Calculated properties

Ni11Sr4O25 in P-1
functional: r2SCAN+rVV10
E_form: -1.47 eV atom⁻¹

Ni2BaO4 in P6322
functional: r2SCAN+U
E_form: -1.47 eV atom⁻¹

MgCuLiF6 in P-31c
functional: DFT (r2SCAN)
E_form: -2.71 eV atom⁻¹

LiLa2MnO6 in R-3
functional: r2SCAN+U
E_form: -2.85 eV atom⁻¹

FeCuBaSe3 in Ama2
functional: DFT (r2SCAN)
E_form: -1.03 eV atom⁻¹

CaBe2Ge2-type Pt2BaAs2
functional: DFT (r2SCAN)
E_form: -0.84 eV atom⁻¹

Na2BiAsO6 in R-3
functional: DFT (r2SCAN)
E_form: -1.33 eV atom⁻¹

ZnMg2S3 in P-3m1
functional: r2SCAN+rVV10
E_form: -1.35 eV atom⁻¹